With r2SCAN meta-GGA, we obtain for the point defect Pb_{Si} in low quartz (SiO2) (lowest-energy configuration for each charge state) (remark: the supercell may bias an open shell's anisotropy; not checked against measurements) a lowest principal value of the force dipole tensor at defect charge q = -1, Fermi level at the top of the valence band (positive when it dilates the crystal) of 0.9 eV, a middle eigenvalue of the elastic dipole tensor, charge state -1, EF at the valence band maximum (positive for lattice expansion) of 8.2 eV and a P_max(q = -1, EF = E_VBM), largest eigenvalue of the elastic dipole tensor (positive = expansion) of 11.5 eV. With LAK on r2SCAN geometries, we obtain for an O atom (bonded to 2 Ga and 1 Zn; 3.34 Å from the defect) at an O vacancy holding one H (charge -1; as H on metal; the missing O was bonded to 1 Ga and 3 Zn; nearest metals Zn at 2.0 Å, Ga at 2.0 Å, In at 2.1 Å, Zn at 2.8 Å and Ga at 2.9 Å) in a-InGaZnO4 obtained at a quenching rate of 3 K ps⁻¹ (remark: such values missed their lab check; a learned potential made the glass; metals trap two of the electrons, and in HSE06 such forms are almost never as stable as charge +1) a NQCC C_Q for ¹⁷O of 4.72 MHz.